8H-silicon carbide, under uniaxial strain of -3% in the [1-100] direction by PET-OMAD-S (machine-learned potential) => energy relative to the unstrained cell 12.87 meV/atom, uniaxial stress, positive in tension -13.28 GPa
Bi<sub>4</sub>MgO<sub>8</sub> (space group P-1, No. 2), ε<sub>biax</sub> = +2% in the (001) plane by r²SCAN => energy relative to the unstrained cell 6.110 meV/atom, mean in-plane stress, positive in tension 3.099 GPa
ordered Al<sub>0.25</sub>Ga<sub>0.75</sub>P (space group P3m1, No. 156), shear strain of +5.4% between the [0001] and [1-100] directions by LDA => energy relative to the unstrained cell 7.350 meV/atom, shear stress 2.162 GPa
Al<sub>3</sub>Ag<sub>4</sub> (space group Immm, No. 71), ε<sub>biax</sub> = -2% in the (001) plane by EAM (force field) (remark: doubtful: it relaxed to a cell whose proportions differ from the given one's by over 8%) => energy relative to the unstrained cell 6.776 meV/atom, mean in-plane stress, positive in tension -3.275 GPa
MgSr<sub>2</sub>Sb<sub>2</sub> (space group Cmc2<sub>1</sub>, No. 36), under uniaxial strain of -2.4% in the [001] direction by GGA-PBEsol => energy relative to the unstrained cell 1.255 meV/atom, uniaxial stress, positive in tension -0.491 GPa
PbSn<sub>2</sub>Ca<sub>3</sub>Te<sub>6</sub> (space group C2/m, No. 12), ε<sub>biax</sub> = +0.5% in the (001) plane by r²SCAN => energy relative to the unstrained cell 0.456 meV/atom, mean in-plane stress, positive in tension 0.433 GPa
zinc metatitanate (space group Cmc2<sub>1</sub>, No. 36), under uniaxial strain of -1.5% in the [010] direction by rigid-ion Morse (force field) (remark: doubtful: it relaxed to a cell whose proportions differ from the given one's by over 8%) => energy relative to the unstrained cell 1.748 meV/atom, uniaxial stress, positive in tension -3.620 GPa
AlGa<sub>6</sub>AsSb<sub>6</sub> (space group Imm2, No. 44), under uniaxial strain of -1% in the [100] direction by PET-OMAD-S (machine-learned potential) => energy relative to the unstrained cell 0.623 meV/atom, uniaxial stress, positive in tension -0.743 GPa
Bi<sub>2</sub>Se<sub>2</sub>IBr (space group Pm, No. 6), under uniaxial strain of +0.8% in the [001] direction by rVV10 => energy relative to the unstrained cell 0.203 meV/atom, uniaxial stress, positive in tension 0.236 GPa
Al<sub>3</sub>B<sub>2</sub>P<sub>3</sub>As<sub>2</sub> (space group R3m, No. 160), +1.5% equibiaxial strain in (0001), other strain components zero by OFR2 => energy relative to the unstrained cell 5.141 meV/atom, mean in-plane stress, positive in tension 3.094 GPa
hexagonal indium nitride, under uniaxial strain of -1.6% in the [11-20] direction by PET-MAD-S 1.6 (machine-learned potential) => energy relative to the unstrained cell 1.894 meV/atom, uniaxial stress, positive in tension -2.486 GPa
TiPbSc<sub>2</sub>O<sub>6</sub> (space group R3, No. 146), +3.6% equibiaxial strain in (0001), other strain components zero by r²SCAN => energy relative to the unstrained cell 38.78 meV/atom, mean in-plane stress, positive in tension 12.83 GPa
Ga2AsSb (space group Cm), +1.5% uniaxial strain along [100] by PET-OMat-S (machine-learned potential) => energy relative to the unstrained cell 1.747 meV/atom, uniaxial stress, positive in tension 1.393 GPa
VPd3 (space group Pm-3m), +2.25% uniaxial strain along [111], other dimensions held by r²SCAN (remark: not the ground state; doubtful) => energy relative to the unstrained cell 7.336 meV/atom
Cu<sub>2</sub>Hf (space group P6/mmm, No. 191), ε<sub>biax</sub> = +2.25% in the (0001) plane by HSE (remark: doubtful) => energy relative to the unstrained cell 13.65 meV/atom
calcium oxide (space group P6<sub>3</sub>/mmc, No. 194), ε<sub>biax</sub> = +0.75% in the (0001) plane by LDA => energy relative to the unstrained cell 1.378 meV/atom, mean in-plane stress, positive in tension 2.238 GPa
Sn<sub>2</sub>CdPbSe<sub>4</sub> (space group P2/m, No. 10), under uniaxial strain of -0.75% in the [100] direction by HISS => energy relative to the unstrained cell 0.276 meV/atom, uniaxial stress, positive in tension -0.439 GPa
AlGa<sub>2</sub>InP<sub>4</sub> (space group P-4m2, No. 115), ε<sub>biax</sub> = +0.5% in the (001) plane by r²SCAN => energy relative to the unstrained cell 0.427 meV/atom, mean in-plane stress, positive in tension 0.660 GPa
Cu2AgAsTe4 (space group I-42m), +0.8% (001) biaxial strain by HSE => energy relative to the unstrained cell 0.604 meV/atom, mean in-plane stress, positive in tension 0.428 GPa
PtCoO2 (space group R-3m), +2.4% biaxial strain in the (0001) plane by r²SCAN => energy relative to the unstrained cell 16.82 meV/atom, mean in-plane stress, positive in tension 10.44 GPa
Al<sub>3</sub>CuNiPt (space group P3m1, No. 156), under uniaxial strain of -1.2% in the [1-100] direction by r²SCAN (remark: doubtful) => energy relative to the unstrained cell 0.644 meV/atom
wurtzite beryllium oxide, under uniaxial strain of -1% in the [1-100] direction by CHGNet 0.3.0 (machine-learned potential) => energy relative to the unstrained cell 0.477 meV/atom, uniaxial stress, positive in tension -2.175 GPa
AlNi<sub>7</sub> (space group I4/mmm, No. 139), ε<sub>biax</sub> = -0.75% in the (100) plane by PET-OMat-S (machine-learned potential) => energy relative to the unstrained cell 0.946 meV/atom, mean in-plane stress, positive in tension -1.871 GPa
Cu3Sn (space group P63/mmc), -1.5% biaxial strain in the (11-20) plane by HSE (remark: doubtful) => energy relative to the unstrained cell 1.896 meV/atom